First-principles data

Im-3m W(110) on P-4m2 CdZnTe2(100) [zincblende (110)]; r2SCAN+rVV10 with HSE06 band edges (remark: this method failed a lab check: a barrier's change between two metals on one substrate); electron Schottky barrier -0.02 eV; hole Schottky barrier 1.55 eV
CaGe/Ga₂AsSb (001) stack; r2SCAN with HSE06 band edges (remark: this method failed its lab check); electron Schottky barrier -0.15 eV; hole Schottky barrier 0.56 eV
Tl₂PtCl₆ (111) contacted by Ru (0001); r2SCAN+rVV10 with HSE06 band edges (remark: this method failed a lab check: a barrier's change between two metals on one substrate); electron Schottky barrier 0.25 eV; hole Schottky barrier 2.31 eV
NiSi/Si (001) stack, with interfacial H; r2SCAN with HSE06 band edges (remark: this method failed its lab check); electron Schottky barrier 0.60 eV; hole Schottky barrier 0.52 eV
ScF₃ (100) contacted by CuAl₂ (110); r2SCAN+rVV10 with HSE06 band edges (remark: this method failed a lab check: a barrier's change between two metals on one substrate); electron Schottky barrier 1.19 eV; hole Schottky barrier 7.60 eV
P63/mmc La(0001) on P63/mmc InGaO3(0001); r2SCAN+rVV10 with HSE06 band edges (remark: this method failed a lab check: a barrier's change between two metals on one substrate); electron Schottky barrier -0.49 eV; hole Schottky barrier 3.79 eV
1L α-In₂Se₃ (octahedral In down) in contact with Sb (011̄2); r2SCAN+rVV10 with HSE06 band edges (remark: this method failed a lab check: a barrier's change between two contacts, against spectra); electron Schottky barrier -0.361 eV; hole Schottky barrier 1.899 eV
Ag (111)–Al₂O₃ (011̄2) (corundum type) interface; r2SCAN+rVV10 with HSE06 band edges; electron Schottky barrier 4.15 eV; vs expt.: Ag on Al2O3: Schottky barrier for electrons = 2.71 eV (film, 77 K, 2.5 nm thermally grown AlOx tunnel barrier, Fowler-Nordheim tunnelling onset)
PtGa₂/Ge (111) stack; r2SCAN with HSE06 band edges (remark: this method failed its lab check); electron Schottky barrier 0.56 eV; hole Schottky barrier 0.10 eV
SrGe/6H-SiC (0001) stack; r2SCAN with HSE06 band edges (remark: this method failed its lab check); electron Schottky barrier 0.37 eV; hole Schottky barrier 2.54 eV
TaN/BeTe (001) stack; r2SCAN with HSE06 band edges (remark: this method failed a lab check: a barrier's change between two contacts on one III–V crystal; this method failed a lab check: a barrier's change between two nitrides or other such compounds on Si or Ge); electron Schottky barrier 2.14 eV; hole Schottky barrier 0.27 eV
Pt₂Si/Si (110) stack, with interfacial P; r2SCAN with HSE06 band edges (remark: this method failed its lab check); electron Schottky barrier 0.46 eV; hole Schottky barrier 0.65 eV
Ti3AlC2 on CdS(0001); r2SCAN with HSE06 band edges (remark: this method failed its lab check); electron Schottky barrier 0.18 eV; hole Schottky barrier 1.98 eV
Pt₅Ga₃/AlP (001) stack; r2SCAN with HSE06 band edges (remark: this method failed its lab check); electron Schottky barrier 0.69 eV; hole Schottky barrier 1.57 eV
Re (0001)–matlockite-structured BiOCl (001) interface; r2SCAN+rVV10 with HSE06 band edges; electron Schottky barrier -0.03 eV
Al(001)/Si(001) interface with Ga on the Si site, 1.69×10¹⁴ atoms/cm²; r2SCAN meta-GGA (remark: another sort of site lies lower; an idealized interface; this method failed its lab check); ΦBn 0.66 eV; barrier height for hole injection from the contact 0.12 eV